First-principles data

[r2SCAN+rVV10] hexagonal As2IrLa2 in No. 194: atomic volume = 24.9 Å3/atom
[DD-r2SCANH with spin-orbit coupling] cubic Cu3LiS2 in No. 224: computed electronic band gap = 0.79 eV
[r2SCAN+rVV10] hexagonal IrPt2RbSe6 in No. 193: atomic volume = 28.6 Å3/atom
[DFT (r2SCAN)] Ba5Sn2O9 in C2: formation energy = -2.63 eV per atom